First-principles data

1. Zn8TeSe4S3 (space group P3m1, #156): the study of doping limits (r2SCAN, against HSE06's band edges) VBM-referenced Fermi energy at the hole-doping limit -1.09 eV, E_CBM − E_pin for n-type doping 0.09 eV
2. (110) U4Zr5C9 surface (space group I4/mmm, #139): r2SCAN meta-GGA surface energy 1.41 J/m^2
3. RbAgUS3 (space group Cmcm, #63): r2SCAN+rVV10 ρ 5.68 g cm⁻³, energy above the convex hull of competing phases -38 meV per atom, cohesive energy 4.61 eV per atom
4. Cu2HfI6 (space group P21/c): r2SCAN+rVV10 cell volume per atom 35.7 Å³ per atom
5. PdCu3 (space group P4/nmm, #129): r2SCAN meta-GGA shear modulus μ 51 GPa, modulus of elasticity 138 GPa
6. (001) TaRh3Al2 surface (space group P4/mmm, #123): r2SCAN meta-GGA surface energy 2.72 J/m^2
7. K4Ba4Bi4HfSn3O24 (space group I4mm, #107): r2SCAN meta-GGA shear modulus μ 89 GPa, modulus of elasticity 219 GPa
8. ThTiN2 (space group Pmmn, #59): r2SCAN meta-GGA cell volume per atom 13.5 Å³ per atom
9. (121) Sr3BSbN2 surface (space group Pnma, #62): r2SCAN+rVV10 (remark: perhaps lowered by a distortion) surface energy 0.69 J/m^2
10. (041) NbWB surface (space group Cmcm, #63): r2SCAN meta-GGA E_vac − EF 4.98 eV
11. In3GaSe3 (space group Pnnm, #58): HSE06 hybrid DFT calculated direct band gap 1.04 eV, calculated band gap with SOC 1.02 eV, ρ 5.58 g cm⁻³, energy above the convex hull of competing phases 45 meV per atom
12. AgMg23W7ReO48 (space group P1, #1): r2SCANh calculated band gap with SOC 2.29 eV, ρ 5.91 g cm⁻³, energy above the convex hull of competing phases 71 meV per atom
13. InSn2Sb (space group I-42d, #122): r2SCAN+rVV10 magnetic moment per atom 0.00 μB per atom
14. Y2Os3Si5 (space group Pnnm): r2SCAN meta-GGA cell volume per atom 16.3 Å³ per atom
15. CdZnSb2 (space group P212121): r2SCAN+rVV10 cell volume per atom 26.4 Å³ per atom
16. BeGaAl2GeN5 (space group Cmc21, #36): HSE06 hybrid DFT calculated direct band gap 3.98 eV, calculated band gap with SOC 3.98 eV
17. CsScS2 (space group R-3m, #166): r2SCAN+rVV10 calculated energy band gap 1.93 eV
18. (101) LiY2AgTe4 surface (space group P-4, #81): r2SCAN+rVV10 surface energy 0.62 J/m^2
19. L10 NiCu: r2SCAN meta-GGA cell volume per atom 10.9 Å³ per atom
20. ZrPtGa (space group P-62c): r2SCAN meta-GGA magnetic moment per atom 0.00 μB per atom
21. Mn4Rh3Te4 (space group P-43m, #215): r2SCAN meta-GGA shear modulus μ 29 GPa, modulus of elasticity 78 GPa
22. SrAg4Sb2 (space group R-3m, #166): DFT (PBEsol) magnetic moment per atom 0.00 μB per atom
23. Sr3Ag9S8 (space group R3m, #160): r2SCAN meta-GGA calculated energy band gap 0.00 eV
24. CoAl3O6 (space group R-3c), ion: Cu, by: interstitial, directions: 1: a search for hops corrected in HSE06 (with a learned potential, which alone relaxed some or all structures) HSE06 migration barrier of interstitial Cu along the lowest-energy path 2.36 eV